DFT results

SOCl₂ adsorbed on the clean, buckled-dimer Si(100)-p(2×2) surface, coverage 0.85 per nm², reacted: split into SO (on Si) and 2 × Cl (on Si), 2 S-Cl bonds opened; RPBE-D3//r²SCAN+rVV10 (remark: the same calculation in r2SCAN+rVV10 missed its lab check; other products may be lower); reactive chemisorption energy, gas-phase reference (negative = exothermic) -5.95 eV
CO₂ adsorbed on α-cristobalite SiO₂(101) with 2.4 × 10¹⁴ OSiMe3 and 2.4 × 10¹⁴ OH per cm², coverage 0.61 per nm², reacted: C2H3O2 (with CH3 from the surface, on Si); r²SCAN+rVV10 (remark: not checked against measurements; one of several forms of this termination; other products may be lower); reactive chemisorption energy, gas-phase reference (negative = exothermic) -1.12 eV